Within HSE, titanium interstitial migration in bixbyite Sc₂O₃ (path: the lowest for long-range travel, charge +2) (remark: not checked against measurements) is found to have a migration barrier of 2.13 eV and a migration volume (positive if pressure raises the barrier) of 2.6 Å³. Within r2SCAN molecular dynamics, one impact of a neutral 25 eV Xe atom on reconstructed a-SiO₂ surface with F (normal incidence, impact parameters 0.56 Å to F (1.4 Å deep) and 0.92 Å to Si (2.3 Å deep), slab at 0 K, depth measured from the topmost host atom, positive inward) (remark: the total energy wasn't well conserved; one trajectory, not a mean; a learned potential made the glass) is found to have a gain in potential energy (at 85 fs) of 12.06 eV, a gain in potential energy (at 191.8 fs) of 14.25 eV, a gain in potential energy (at 317.8 fs) of 10.07 eV, a gain in potential energy (at 473.8 fs) of 6.88 eV, a gain in potential energy (at 590.8 fs) of 5.77 eV and a gain in potential energy (at 632.8 fs) of 5.25 eV. Within RPBE//rev-vdW-DF2, the reaction SiH2I2* → SiHI2* + H* on Si-terminated C54-TiSi2(111) precovered with 3.9 (Cp) per nm² (1.82 nm² cell) (remark: the layer has a lower arrangement that the search missed; the layer rearranges into a higher form than its reference, and a lower one may exist; any barrier to entering the layer is left out; only an estimate, as no saddle converged) is found to have an energy of the transition state relative to the gas-phase reactant of 2.38 eV. Within r²SCAN, the recoil ejection of SiCl from the surface of H-passivated Si(110) (initially one H per top-layer Si) with HCl added at a coverage of 0.8 nm⁻² (T = 0 K, supercell area 1.25 nm², outward normal recoil of the whole SiCl species, with its Si atom 2.59 Å deeper than the topmost atom and 3 Si–Si bonds to the surface) is found to have a mean length of its Si-Si bonds to the surface (before the kick) of 2.34 Å, a Si-Cl bond length within the group (before the kick) of 2.09 Å and a total Bader charge of the group (before the kick) of -0.18 e. The etch step (*Ge)3GeBr + NH3(g) → (*Ge)3Ge(NH2) + HBr(g) (NH3 replacing Br) on Ge(111) with one Br bonded to every outermost Ge atom (in-plane supercell area: 1.25 nm2) was studied in HSE06-D3(BJ)//r2SCAN+rVV10 with a ωB97M-V cluster correction (remark: not checked against measurements), where its adsorption energy before reaction (negative if bound) equals -0.14 eV. Zinc replacing aluminum next to silicon replacing aluminum (ZnAl–SiAl) in sapphire (Al₂O₃) (charge -1, spin 1/2, about C1 symmetry, nucleus: O with 3 Al at 1.80 to 1.91 Å, 2.3 Å from the atom with the most spin) was studied in DD-PBE0 on HSE06 geometries (remark: this charge is never the stable one), where its isotropic ¹⁷O hyperfine coupling a equals -98.4 MHz, its axial ¹⁷O hyperfine coupling b (A∥ = a + 2b) equals -12.1 MHz, its quadrupole coupling eQVzz/h of ¹⁷O equals 2.47 MHz and its net spin on the atom (in its Voronoi cell) equals 0.086 electrons. Within PBEsol on HSE06 geometries, antimony replacing yttrium (SbY) in cubic Y₂O₃ (charge +1, spin 1/2, on the Y site with 6 O at a mean 2.28 Å, about C3 symmetry, nucleus: Sb with 6 O at 2.12 to 2.22 Å, part of the defect and with the most spin) (remark: this charge is never the stable one; the isotropic part lacks core polarization; in a test radical the isotropic part was over 25% off the all-electron value) is found to have an isotropic ¹²¹Sb hyperfine coupling a of 13348 MHz and an axial ¹²¹Sb hyperfine coupling b (A∥ = a + 2b) of 14.5 MHz. Within r2SCAN+rVV10 + harmonic transition-state theory on rescaled r2SCAN geometries and vibrations, fluorine interstitial migration in IrSi (Pnma, No. 62) (F on the Si site with that atom kicked out in the ground state, along the fastest diffusion direction, [010], at 1 bar F₂, assuming a dilute solution and no compound formation) (remark: not checked against measurements; the barrier along one axis is at rougher settings; one hop wasn't confirmed by a DFT saddle, so a barrier may be higher) is found to have a log10 of the permeability in atoms/(m s) (100 °C) of 4.3, a log10 of the permeability in atoms/(m s) (400 °C) of 10.0 and a log10 of the permeability in atoms/(m s) (800 °C) of 12.7. Within PBEsol at r2SCAN's lattice, Ca on Ga's site next to interstitial Be in wurtzite GaN (P63mc) (charge +1, C1 but nearly Cs symmetry) (remark: further local modes may be missing) is found to have a bond length Be-N (the shortest at the defect) of 1.601 Å. Within LAK on r2SCAN geometries, an O atom (bonded to 3 In and 2 Zn; to 3 In and 1 Zn without the defect; 2.42 Å from the defect) at an O vacancy with one H 2.7 Å away (charge -1; as H on metal; the missing O was bonded to 1 In and 3 Zn; the metals nearest to the vacant site are Zn at 1.6 Å, Zn at 1.8 Å, In at 2.0 Å, Zn at 2.2 Å and Zn at 3.1 Å) in amorphous oxide with a metal composition of In:Ga:Zn = 5:1:6 (remark: such values missed their lab check; a learned potential made the glass; it may ionize in a larger cell; metals trap two of the electrons, and in HSE06 such forms are almost never as stable as charge +1) is found to have a quadrupole coupling C_Q of ¹⁷O of -1.57 MHz. Within LAK on r2SCAN geometries, an O atom (bonded to 2 In and 1 Ga; 3.62 Å from the defect) at an O vacancy holding one H (charge -1; as H on metal; the missing O was bonded to 2 In and 1 Ga; nearest metals Ga at 1.5 Å, In at 1.8 Å, In at 2.3 Å, Ga at 3.0 Å and Ga at 3.3 Å) in amorphous ternary oxide containing indium and gallium in a mole ratio of 1 to 1 (remark: such values missed their lab check; a learned potential made the glass; it may ionize in a larger cell; metals trap two of the electrons, and in HSE06 such forms are almost never as stable as charge +1) is found to have a quadrupole coupling C_Q of ¹⁷O of 3.78 MHz. Within HSE, iron in an interstitial position (Feᵢ) in Al₇BN₈ (Cm, No. 8) (ordered phase of the alloy) (remark: a lower state may be missing; a charge may not be stable; the carriers may be the host's own; this method missed its lab check) is found to have a lowest stable charge of -3 e. Within ωB97M-V//ωB97X-D3(BJ), the gas-phase proton-transfer reaction GeH₄ + HBr → GeH₃Br + H₂ is found to have a Eckart tunneling factor at the highest transition state (100 °C) of 1.8, a Eckart tunneling factor at the highest transition state (200 °C) of 1.4, a Eckart tunneling factor at the highest transition state (300 °C) of 1.3 and a Eckart tunneling factor at the highest transition state (400 °C) of 1.2. Within PBEsol on HSE06 geometries, tantalum replacing hafnium next to magnesium replacing hafnium (TaHf–MgHf) in ferroelectric orthorhombic HfO₂ (charge -2, spin 1/2, about C1 symmetry, nucleus: Mg with 6 O at 2.12 to 2.30 Å, part of the defect, 3.65 Å from the atom with the most spin) (remark: the electron may be partly the host's own; the isotropic part lacks core polarization) is found to have an isotropic ²⁵Mg hyperfine coupling a of -0.43 MHz and an axial ²⁵Mg hyperfine coupling b (A∥ = a + 2b) of -0.08 MHz. The reaction Si-N + HBr → Si-Br + H-N of one molecule with one Si-N bond in amorphous SiBCN network in which 8% of the atoms are hydrogen (simulation cell Si₂₈B₂₄N₅₄C₈H₁₀) (arithmetic mean across 3 typical bonds) was studied in r2SCAN+rVV10 (remark: this method missed its lab check on reaction energies; the glass is a bond-switching model; this glass's gap and easiest reactions may be those of defects; many such bonds gave no path; at some sites the attacked bond doesn't fully break), where its reaction energy (from the free gas and the empty glass, negative if favourable) equals 3.67 eV. A surface O atom (bonded to H and 2 Zr; donating an H bond to I; 0.1 Å above the adsorbate-free surface's top heavy atom) beside reacted HI (split into I (on Zr) and H (on O)) on ZrO₂(1̄11) (monoclinic, clean surface) (0.75 nm⁻² coverage) was studied in r2SCAN on r2SCAN+rVV10 geometries (remark: other products may be lower), where its Bader charge of O (ground state) equals -1.32 e and its Bader charge of O (with the core hole, counting its charge) equals -0.84 e. O adatom on the Al-terminated (101̄1) surface of Ni₂Al₃ was studied in rev-vdW-DF2, where its shortest bond from adsorbate O to surface Al equals 1.86 Å. Within r2SCAN+rVV10, the reaction La-O + NH3 → La-NH2 + H-O of one molecule with one La-O bond in amorphous La2Si2O7 (at one 2.43 Å bond picked as typical, with the attacked La bonded to 8 O, and the leaving O to 1 Si and 2 La at angles of 108° and 157° to the bond) (remark: this method missed its lab check on reaction energies; a learned potential made the glass; other bonds change too; the search is unsure in glasses with a metal; includes a lasting rearrangement of the glass) is found to have a reaction energy (from the free gas and the empty glass, negative if favourable) of 0.94 eV. Manganese replacing boron (MnB) in c-BN (using elemental reference phases for the atomic chemical potentials) was studied in r2SCAN with HSE06 band edges (remark: not checked against measurements), where its formation energy with Fermi level in mid gap equals 6.73 eV and its most stable charge with Fermi level in mid gap equals 0.00 e. Within r2SCAN+rVV10 on rev-vdW-DF2 geometries, an ordered monolayer of the sulfonic acid C12H26O3S (R-SO3H → RSO3* + ½ H2, R = dodecyl) on bare Al(111) (4.15 molecules per nm², 2 per cell) (remark: this kind of calculation missed its lab check; such changes were mostly too negative; a thicker slab binds a little more weakly) is found to have a change in work function on coating of -1.17 eV. an As dangling bond backed by two Ga and one As, near the Al₂O₃/As-terminated GaAs(001) interface (1.2 Å into the GaAs from interface 1, the upper As-terminated (001) face of GaAs against Al2O3, total charge 0, reaction: As-H → bare As + H in a nearby bond) was studied in HISS (remark: one path at one site in one model; the bonds that change differ from those named; an end point may not be fully relaxed; the path dips below its end; the products have a lower arrangement; not checked against measurements), where its reaction energy (final less initial state) equals 0.54 eV. A surface In atom (bonded to 5 O, and to F of the adsorbate; 0.9 Å below the adsorbate-free surface's top heavy atom) beside reacted WF6 (split into F5W (on In and O) and F (on In)) on bare (111) slab of bixbyite-phase In₂O₃ (0.56 nm⁻² coverage) was studied in PBEsol ΔSCF on r2SCAN+rVV10 geometries (remark: its lab check passed, but had no case like this; its calibration, in a metal, may not carry over; other products may be lower), where its core-level In 3d5/2 binding energy (from the vacuum level of the adsorbate-free surface, calibrated to one measured line) equals 449.23 eV. Ca on Ga's site next to In on Ga's site in β-Ga2O3 (C2/m) (charge +1, spin 1, on the Ga site with 6 O at a mean 2.00 Å and the Ga site with 6 O at a mean 2.00 Å, about C1 symmetry, nucleus: Ga with 6 O at 1.93 to 2.07 Å, 5.26 Å from the atom with the most spin) was studied in r2SCAN on HSE06 geometries (remark: the isotropic part lacks core polarization; in a test radical the isotropic part was over 25% off the all-electron value), where its isotropic ⁶⁹Ga hyperfine coupling a equals -22.4 MHz and its axial ⁶⁹Ga hyperfine coupling b (A∥ = a + 2b) equals -0.30 MHz. gaseous Fe(OH)2 (name: dihydroxoiron) was studied in binary-encounter-Bethe (BEB) theory on G0W0 levels//ωB97X-D3(BJ) (remark: not checked against measurements), where its peak total electron-impact ionization cross section equals 8.08 Å² and its electron energy at the peak of the ionization cross section equals 98 eV.